First-principles data

[HSE06+D3(BJ)] ErSeI (space group Pmmn) (remark: not the ground state; doubtful): theoretical E_gap = 2.84 eV
[HSE06] CdHg3Zn3Te7 (space group R3m): theoretical E_gap = 0.76 eV
[HSE06] NaYIn2Br6 (space group R3, #146): theoretical E_gap = 4.34 eV
[PBEsol] CaPd6Bi (space group Cmmm, #65), chemically ordered, Cmmm: theoretical E_gap = 0.00 eV
[OFR2] Cu (space group R-3m): theoretical E_gap = 0.00 eV [observed: Cu (phase not stated): band gap 0 eV (a metal, no gap)]
[GW (G0W0 from PBE)] B2PAs (space group P3m1, #156): theoretical E_gap = 1.64 eV
[M06-SX] As4Te3 (space group R-3m): theoretical E_gap = 0.00 eV
[HSE06] OsIn2 (space group Fddd): theoretical E_gap = 0.51 eV
[r2SCAN] Nb2Mo2AgCu3 (space group P4mm, #99): theoretical E_gap = 0.00 eV
[LDA] WSTe (space group P3m1, #156): theoretical E_gap = 0.00 eV
[BEEF-vdW] Ni3AuCu2Sn2 (space group Amm2, #38), +3% [001] uniaxial strain: theoretical E_gap = 0.00 eV
[GW (G0W0 from HSE06)] ScNbF8 (space group Amm2, #38): theoretical E_gap = 8.53 eV
[SCAN+rVV10] MgSiO3 post-perovskite (space group Cmcm), -3% biaxial strain in the (001) plane, other dimensions held: theoretical E_gap = 6.77 eV [observed: unstrained MgSiO3 (enstatite, Pbca): band gap 8.8 eV (300 K, normal-incidence specular reflectance)]
[evGW0@r2SCAN] MgZnGa2Al2O8 (space group Imm2), -1.5% biaxial strain in the (001) plane: theoretical E_gap = 6.47 eV
[HSE06+D3] C10H8N2 (space group P21/c, #14): theoretical E_gap = 4.22 eV
[WC] CdHgZn4S6 (space group P3m1, #156): theoretical E_gap = 0.63 eV
[GW (G0W0 from HSE06)] SeF6 (space group Im-3m, #229), under 6 GPa pressure: theoretical E_gap = 10.61 eV
[BLYP] CaPb2Te3 (space group Immm, #71), +1% [010] uniaxial strain: theoretical E_gap = 1.18 eV
[PBEsol] HfVS3Te (space group P3m1, #156), (0001) plane strained biaxially by -3%: theoretical E_gap = 0.00 eV
[SCAN0] Ag3AuCd2Ge2S4Se4 (space group C2, #5): theoretical E_gap = 2.28 eV
[HSE06] Cd3SeTe2 (space group I4/mmm, #139): theoretical E_gap = 0.00 eV
[HSE06] CaAuAs (space group P-6m2, #187), -2.4% [1-100] uniaxial strain: theoretical E_gap = 0.00 eV
[HSE06] Zr6Ge2N (space group P-31m, #162), (11-20) in-plane biaxial strain of +2%, no out-of-plane cell relaxation: theoretical E_gap = 0.00 eV
[r2SCAN] L12 TiPt3 (space group Pm-3m, #221), +0.5% [001] uniaxial strain: theoretical E_gap = 0.00 eV
[HSE06] Bi2S2Se (space group Pnnm, #58): theoretical E_gap = 1.26 eV
[PBEsol] CoNi3 (space group I4/mmm): theoretical E_gap = 0.00 eV
[HSE06+D3] C24H20Si (space group P-421c, #114), (110) plane strained biaxially by -1% (remark: doubtful: the cell may not be fully relaxed): theoretical E_gap = 5.05 eV
[HSE06] BeCd3S2Te2 (space group R3m, #160): theoretical E_gap = 1.00 eV
[OFR2] HfZr2VN4 (space group C2), no spin: theoretical E_gap = 0.00 eV
[MS-PBEl] Y2Ni2Ga3 (space group C2/m, #12): theoretical E_gap = 0.00 eV
[rev-vdW-DF2] cinnabar-type HgSe, [11-20]–[1-100] shear strain: +1.2% (remark: doubtful: two programs disagree under rev-vdW-DF2): theoretical E_gap = 0.58 eV [observed: unstrained HgSe (F-43m): band gap 0.0 eV (zero-gap material)]
[rev-vdW-DF2] Mg2In2Se3Te2 (space group P-3m1): theoretical E_gap = 1.08 eV